Computed values

C8HN4O2Rb (P21/c, monoclinic), (101) slab, outermost layer OH (out of C3OH), subsurface CN (out of CN2), half a plane of Rb2C8O2N2, N (out of CN2), 3 C (out of C3OH) and N, from the bulk band edges; HSE06; ionization potential 5.97 eV
pentahydroborite (CaB2O(OH)6·2H2O), (011) slab, outermost layer H, subsurface H, from the bulk band edges; HSE06; ionization potential 7.33 eV
WNiLaNaO6 (P21/m, monoclinic), (100) slab, outermost layer 2 O, subsurface O and LaNiW, from the bulk band edges; HSE06; ionization potential 7.32 eV
CuGa2AsTe2 (I-4m2), (116) surface, ending in CuGa2AsTe2 over CuGa2AsTe2, from the bulk band edges; HSE06; ionization potential 5.04 eV
BST50 (P4/mmm, tetragonal), (101) slab, outermost layer half a plane of BaO, subsurface TiO2, from the bulk band edges; HSE06; ionization potential 6.37 eV
rubidium platinum uranium sulfide (Rb2Pt3US6) (Fmmm, orthorhombic), (010) slab, outermost layer half a plane of Rb, subsurface Rb, from the bulk band edges; HSE06; ionization potential 3.92 eV
NaCs2C6N9 (P63/m, hexagonal), (11-20) slab, outermost layer N, subsurface N, 4 C (out of C4N4), 4 N (out of C4N4) and N, from the bulk band edges; HSE06; ionization potential 7.30 eV
Rb2Co3S4 (Ibam), (110) surface, ending in Rb over 2 S, from the bulk band edges; r²SCAN; ionization potential 4.07 eV
half-Heusler lithium zinc nitride, (311) slab, outermost layer half a plane of Li, subsurface N, from the bulk band edges; HSE06; ionization potential 3.56 eV
strontium tin oxide (Sr6SnO8) (Fm-3m, cubic), (100) slab, outermost layer O, subsurface Sr4O2, from the bulk band edges; HSE06; ionization potential 4.82 eV
rutile-type palladium(II) fluoride (P42/mnm, tetragonal), (100) slab, outermost layer F, subsurface Pd, from the bulk band edges; r²SCAN; ionization potential 7.18 eV
calcium borophosphate (P3121, trigonal), (01-12) slab, outermost layer BO2, subsurface O, from the bulk band edges; r²SCAN; ionization potential 8.36 eV
In4As3P (Pmm2), (001) surface, ending in half a plane of In over AsP, from the bulk band edges; HSE06; ionization potential 4.92 eV
Zn4B6O12S (I-43m, cubic), (100) slab, outermost layer half a plane of B, subsurface 2 Zn, from the bulk band edges; r²SCAN; ionization potential 8.06 eV
PtF4 (Fdd2), (010) surface, ending in half a plane of F over half a plane of F and Pt, from the bulk band edges; r²SCAN; ionization potential 10.70 eV
cubic strontium zirconium oxide (Pm-3m, cubic), (210) slab, outermost layer ZrO2, subsurface SrO, from the bulk band edges; HSE06; ionization potential 6.07 eV